At the HSE06 on r2SCAN geometries level, an H atom (neighbours Zn at 1.78 Å (which has 4 O); nearest O at 2.42 and 2.59 Å) with the most spin in its sphere at interstitial H (charge 0; as H on metal; nearest metals Zn at 1.8 Å, Zn at 2.7 Å, Ga at 3.0 Å, Ga at 3.3 Å and Ga at 3.3 Å) in amorphous InGaZnO4 (remark: a learned potential made the glass; this form is never the stable one in HSE06) shows a s-orbital spin population in the atom's PAW sphere of 0.310 electrons.

According to HSE06 on r2SCAN geometries, a Ga atom (neighbours O at 1.84, 1.86 and 1.88 Å; nearest metal Zn at 2.62 Å; 2.4 Å from the defect) with the most spin in its sphere at an O vacancy holding one H (charge 0; as H on metal; the missing O was bonded to 2 Ga and 1 Zn; nearest metals Zn at 1.8 Å, Ga at 1.8 Å, Ga at 2.4 Å, Ga at 3.0 Å and Ga at 3.3 Å) in amorphous gallium-zinc oxide (2:1 Ga:Zn) (remark: a learned potential made the glass; this form is never the stable one in HSE06) has a s-orbital spin population in the atom's PAW sphere of 0.094 electrons, a p-orbital spin population in the atom's PAW sphere of 0.100 electrons and a local d spin magnetization in the PAW sphere of 0.017 electrons.

At the r²SCAN level, a Ga atom (neighbours O at 1.83, 1.85 and 1.88 Å; nearest metal Zn at 2.68 Å; 3.48 Å from the defect) with the most spin in its sphere at an O vacancy holding one H (charge 0; as H on metal; the missing O was bonded to 2 Ga and 2 Zn; nearest metals Ga at 1.8 Å, Zn at 2.6 Å, Zn at 2.8 Å, Zn at 3.3 Å and Ga at 3.4 Å) in amorphous gallium-zinc oxide (1:2 Ga:Zn) (remark: a learned potential made the glass; this form is never the stable one in HSE06) shows a s-orbital spin population in the atom's PAW sphere of 0.075 electrons, a p-orbital spin population in the atom's PAW sphere of 0.102 electrons and a local d spin magnetization in the PAW sphere of 0.012 electrons.

According to HSE06 on r2SCAN geometries, an O atom (neighbours Ga at 1.83 Å (which has 3 O), Ga at 2.04 Å (5 O), In at 2.17 Å (5 O), Zn at 2.39 Å (5 O); 3.08 Å from the defect) at an O vacancy (charge +1; the missing O was bonded to 2 Ga and 1 Zn; nearest metals Ga at 1.7 Å, Ga at 1.8 Å, Zn at 2.6 Å, Zn at 3.2 Å and Ga at 3.3 Å) in In-Ga-Zn oxide (amorphous, 1:3:6 metal atomic ratio) (remark: a learned potential made the glass; this form is never the stable one in HSE06) has a s-orbital spin population in the atom's PAW sphere of 0.003 electrons and a p-orbital spin population in the atom's PAW sphere of 0.065 electrons.

At the LAK on r2SCAN geometries level, an In atom (neighbours O at 2.07, 2.09, 2.17, 2.18 and 2.30 Å; nearest metal In at 3.14 Å; 5.12 Å from the defect) at an O vacancy holding one H (charge 0; as H on metal; the missing O was bonded to 3 In; nearest metals In at 1.6 Å, In at 2.1 Å, In at 2.4 Å, In at 3.1 Å and In at 3.8 Å) in a-In2O3 (remark: a learned potential made the glass; this form is never the stable one in HSE06) shows a s-orbital spin population in the atom's PAW sphere of 0.004 electrons, a p-orbital spin population in the atom's PAW sphere of 0.002 electrons and a local d spin magnetization in the PAW sphere of 0.001 electrons.

At the HSE06 on r2SCAN geometries level, an In atom (neighbours O at 2.09, 2.10, 2.16, 2.17 and 2.17 Å; nearest metal In at 3.22 Å; 2.23 Å from the defect) at an O vacancy (charge +1; the missing O was bonded to 2 In and 1 Ga; nearest metals Ga at 1.9 Å, In at 2.2 Å, In at 2.6 Å, In at 3.5 Å and In at 3.7 Å) in In-Ga-Zn oxide (amorphous, 3:1:1 metal atomic ratio) (remark: a learned potential made the glass; it may ionize in a larger cell; this form is never the stable one in HSE06) shows a s-orbital spin population in the atom's PAW sphere of 0.009 electrons, a p-orbital spin population in the atom's PAW sphere of 0.006 electrons and a local d spin magnetization in the PAW sphere of 0.004 electrons.

At the LAK on r2SCAN geometries level, a Zn atom (neighbours O at 1.94, 1.97, 2.09 and 2.49 Å; nearest metal In at 2.92 Å; 2.02 Å from the defect) at an O vacancy (charge +1; the missing O was bonded to 1 In, 1 Ga and 1 Zn; nearest metals Ga at 1.7 Å, Zn at 2.0 Å, In at 2.5 Å, Ga at 3.1 Å and In at 3.5 Å) in amorphous In-Ga-Zn oxide (In:Ga:Zn = 1:3:2) (remark: a learned potential made the glass; this form is never the stable one in HSE06) shows a s-orbital spin population in the atom's PAW sphere of 0.019 electrons, a p-orbital spin population in the atom's PAW sphere of 0.034 electrons and a local d spin magnetization in the PAW sphere of 0.014 electrons.

At the r²SCAN level, an O atom (neighbours Zn at 1.94 Å (which has 4 O), In at 2.11 Å (5 O), In at 2.17 Å (6 O), In at 2.17 Å (6 O); 2.59 Å from the defect) at interstitial H (charge 0; as H on metal; nearest metals Zn at 1.7 Å, In at 2.7 Å, In at 2.7 Å, In at 2.8 Å and In at 3.0 Å) in In-Ga-Zn oxide (amorphous, 4:1:1 metal atomic ratio) (remark: a learned potential made the glass; this form is never the stable one in HSE06) shows a s-orbital spin population in the atom's PAW sphere of 0.003 electrons and a p-orbital spin population in the atom's PAW sphere of 0.051 electrons.

At the HSE06 on r2SCAN geometries level, a Ga atom (neighbours O at 1.87, 1.90, 1.99 and 2.01 Å; nearest metal Ga at 2.75 Å; 2.1 Å from the defect) with the most spin in its sphere at interstitial H (charge 0; as a hydroxyl; nearest metals Ga at 2.1 Å, Ga at 2.5 Å, Ga at 2.6 Å, Ga at 3.0 Å and Ga at 3.0 Å) in a-Ga2O3 (remark: a learned potential made the glass; it may ionize in a larger cell; this form is never the stable one in HSE06) shows a s-orbital spin population in the atom's PAW sphere of 0.137 electrons, a p-orbital spin population in the atom's PAW sphere of 0.105 electrons and a local d spin magnetization in the PAW sphere of 0.014 electrons.

According to r²SCAN, an In atom (neighbours O at 1.99, 2.05, 2.07 and 2.13 Å; nearest metal In at 3.17 Å; 3.59 Å from the defect) at an O vacancy holding one H (charge 0; as H on metal; the missing O was bonded to 3 In; nearest metals In at 1.9 Å, In at 2.1 Å, Ga at 3.2 Å, In at 3.3 Å and In at 3.5 Å) in amorphous indium-gallium oxide (1:1 In:Ga) (remark: a learned potential made the glass; it may ionize in a larger cell; this form is never the stable one in HSE06) has a s-orbital spin population in the atom's PAW sphere of 0.003 electrons, a p-orbital spin population in the atom's PAW sphere of 0.001 electrons and a local d spin magnetization in the PAW sphere of 0.000 electrons.

According to HSE06 on r2SCAN geometries, a Zn atom (neighbours O at 1.94, 2.02 and 2.02 Å; nearest metal Zn at 2.73 Å; 1.82 Å from the defect) at an O vacancy (charge +1; the missing O was bonded to 1 Ga and 2 Zn; nearest metals Zn at 1.7 Å, Zn at 1.8 Å, Ga at 2.5 Å, Zn at 2.7 Å and Zn at 2.8 Å) in amorphous Ga-Zn oxide (Ga:Zn = 1:5) (remark: a learned potential made the glass; this form is never the stable one in HSE06) has a s-orbital spin population in the atom's PAW sphere of 0.051 electrons, a p-orbital spin population in the atom's PAW sphere of 0.053 electrons and a local d spin magnetization in the PAW sphere of 0.013 electrons.

At the HSE06 on r2SCAN geometries level, a Ga atom (neighbours O at 1.81, 1.84 and 1.86 Å; nearest metal Ga at 2.84 Å; 1.73 Å from the defect) with the most spin in its sphere at an O vacancy (charge +1; the missing O was bonded to 3 Ga; nearest metals Ga at 1.7 Å, Ga at 1.7 Å, Ga at 1.9 Å, Ga at 3.2 Å and Zn at 3.3 Å) in amorphous gallium-zinc oxide (5:1 Ga:Zn) (remark: a learned potential made the glass; this form is never the stable one in HSE06) shows a s-orbital spin population in the atom's PAW sphere of 0.090 electrons, a p-orbital spin population in the atom's PAW sphere of 0.100 electrons and a local d spin magnetization in the PAW sphere of 0.011 electrons.

According to r²SCAN, a Zn atom (neighbours O at 1.93, 1.97 and 2.03 Å; nearest metal Zn at 2.89 Å; 1.68 Å from the defect) with the most spin in its sphere at an O vacancy (charge +1; the missing O was bonded to 1 In and 3 Zn; nearest metals Zn at 1.7 Å, Zn at 1.9 Å, In at 2.1 Å, Zn at 2.5 Å and Ga at 3.6 Å) in In-Ga-Zn oxide (amorphous, 1:1:4 metal atomic ratio) (remark: a learned potential made the glass; it may ionize in a larger cell; this form is never the stable one in HSE06) has a s-orbital spin population in the atom's PAW sphere of 0.051 electrons, a p-orbital spin population in the atom's PAW sphere of 0.042 electrons and a local d spin magnetization in the PAW sphere of 0.010 electrons.

According to r²SCAN, a Zn atom (neighbours O at 1.89, 1.93 and 1.94 Å; nearest metal Zn at 2.92 Å; 1.82 Å from the defect) at an O vacancy (charge +1; the missing O was bonded to 1 In, 1 Ga and 2 Zn; nearest metals Zn at 1.8 Å, In at 2.0 Å, Zn at 2.3 Å, Ga at 2.5 Å and Zn at 3.2 Å) in In-Ga-Zn oxide (amorphous, 1:1:2 metal atomic ratio) (remark: a learned potential made the glass; it may ionize in a larger cell; this form is never the stable one in HSE06) has a s-orbital spin population in the atom's PAW sphere of 0.032 electrons, a p-orbital spin population in the atom's PAW sphere of 0.030 electrons and a local d spin magnetization in the PAW sphere of 0.009 electrons.

According to LAK on r2SCAN geometries, an O atom (neighbours Ga at 1.88 Å (which has 4 O), Ga at 1.88 Å (3 O), Ga at 1.97 Å (5 O); 2.94 Å from the defect) at an O vacancy (charge +1; the missing O was bonded to 1 In and 2 Ga; nearest metals Ga at 1.8 Å, Ga at 2.0 Å, In at 2.1 Å, Ga at 3.6 Å and Ga at 3.6 Å) in amorphous In-Ga oxide (In:Ga = 1:5) (remark: a learned potential made the glass; this form is never the stable one in HSE06) has a s-orbital spin population in the atom's PAW sphere of 0.005 electrons and a p-orbital spin population in the atom's PAW sphere of 0.050 electrons.

At the r²SCAN level, a Zn atom (neighbours O at 1.92, 1.94 and 2.00 Å; nearest metal Ga at 2.86 Å; 3.33 Å from the defect) at an O vacancy holding one H (charge 0; as H on metal; the missing O was bonded to 1 In and 3 Zn; nearest metals Zn at 1.9 Å, Zn at 2.2 Å, In at 2.2 Å, Zn at 2.4 Å and Zn at 3.2 Å) in In-Ga-Zn oxide (amorphous, 2:1:3 metal atomic ratio) (remark: a learned potential made the glass; it may ionize in a larger cell; this form is never the stable one in HSE06) shows a s-orbital spin population in the atom's PAW sphere of 0.018 electrons, a p-orbital spin population in the atom's PAW sphere of 0.028 electrons and a local d spin magnetization in the PAW sphere of 0.019 electrons.